DFT results

## ZrNiAs (P63/mmc)
HSE06 results
compression modulus: 167 GPa

## Au2Cu3 (R-3m)
PBEsol results
compression modulus: 152 GPa

## MgBeGeSiAs4 (I-4)
PBEsol results
compression modulus: 68 GPa

## Hf4ZrN4 (I4/m)
r2SCAN results
compression modulus: 238 GPa